interstitial H in a stack with an a-HfO$_2$ dielectric and W(110) top and bottom electrodes, 8.7 Å from the electrode's outer plane at interface 1, in the amorphous HfO2, 8.8×10¹³ per cm² / HSE06 hybrid DFT (remark: one site in one model) / charge state of the defect when the electrode sets the Fermi level -1 e / number of electrons the electrode gains from the defect, from Bader analysis -0.32 / shortest bond length of the H atom, to Hf 1.92 Å / Bader charge on H -0.56 e